Simulation summary

LAK on r²SCAN geometries gives an In atom (bonded to 6 O; 3.13 Å from the defect) at interstitial H (charge -1; as a hydroxyl; nearest metals Ga at 2.5 Å, Zn at 2.5 Å, In at 2.7 Å, Zn at 3.0 Å and In at 3.1 Å) in reduced-density amorphous InGaZnO4 (ρ = 5.24 g cm⁻³) (remark: such values missed their lab check, which had only other elements; a learned potential made the glass; it may ionize in a larger cell; metals trap two of the electrons, and in HSE06 such forms are almost never as stable as charge +1; includes a lasting rearrangement of the glass; the sign means little, as η is near 1) an indium-115 quadrupolar coupling C_Q of 155 MHz.